DFT results

WTeCl9 (space group P-1, triclinic) by r²SCAN+U+rVV10 → elastic constant (C45) -1.1 GPa, elastic constant (C46) 0.2 GPa, elastic constant (C56) -0.2 GPa
CoPtSnO6 (space group P42nm) by r²SCAN+U → energy of formation -1.15 eV/atom
PbGaF5 (space group C2/c) by r²SCAN shifted to the HSE06 gap + SOC → refractive index at 589 nm (at 26° from a) 1.62, refractive index at 589 nm (along b) 1.63, refractive index at 589 nm (at 45° from c) 1.65
ZrPd4Au7 (space group P-1, triclinic) by r2SCAN → plasma frequency 4.09 eV, rms Fermi velocity 5.46 ×10⁵ m/s, resistivity times mean free path 17.4 ×10⁻¹⁶ Ω m², lowest plasma frequency 3.73 eV, highest plasma frequency 4.59 eV, resistivity times mean free path along best axis 14.1 ×10⁻¹⁶ Ω m²
NaCu(SO4)2 (space group C2/m, monoclinic) by r2SCAN → energy of formation -1.39 eV/atom
K3PmBi2Se6 (space group C2/m, monoclinic) by r²SCAN+rVV10 (remark: 4f levels left out) → energy above hull 0.0 meV/atom, density 5.32 g/cm³, formation energy with spin-orbit coupling -1.255 eV/atom
NbZn3Al3 (space group R-3m) by r2SCAN → electrons per atom (filled shells, Nb 4d) 5.1, band centre from the Fermi level (filled shells, Nb 4d) -2.32 eV, electrons per atom (filled shells, Zn 3d) 10, band centre from the Fermi level (filled shells, Zn 3d) -7.66 eV, electrons per atom (filled shells, Al 3p) 2.4, band centre from the Fermi level (filled shells, Al 3p) -3.89 eV
NpO2Br2 (space group I4/mmm) by r²SCAN+rVV10 → electrons per atom (filled shells, Np 6d) 1.7, band centre from the valence band top (filled shells, Np 6d) -3.43 eV, electrons per atom (filled shells, Np 5f) 3.6, band centre from the valence band top (filled shells, Np 5f) -1.78 eV, electrons per atom (filled shells, O 2p) 4.4, band centre from the valence band top (filled shells, O 2p) -3.31 eV
IrS2 (space group C2/m, monoclinic) by r2SCAN → electrons per atom (filled shells, Ir 5d) 7.5, band centre from the Fermi level (filled shells, Ir 5d) -3.83 eV, electrons per atom (filled shells, S 3p) 4.3, band centre from the Fermi level (filled shells, S 3p) -4.86 eV
La6PtAu5 (space group Immm, orthorhombic) by r2SCAN → plasma frequency 4.31 eV, rms Fermi velocity 4.92 ×10⁵ m/s, resistivity times mean free path 14.1 ×10⁻¹⁶ Ω m², lowest plasma frequency 3.98 eV, highest plasma frequency 4.52 eV, resistivity times mean free path along best axis 13.3 ×10⁻¹⁶ Ω m²
KAmSiSe4 (space group P21, monoclinic) by r²SCAN+rVV10 → mean Bader basin volume (K) 22.1 Å³, mean Bader basin volume (Am) 21.3 Å³, mean Bader basin volume (Si) 7.8 Å³, mean Bader basin volume (Se) 36.6 Å³
C10H10CaO8S2 (space group P-1) by r²SCAN+rVV10 → hole density of states mass 6.7 m_e, effective density of valence states at 300 K 4.4e+20 per cm³, distance to the next valence band 0.08 eV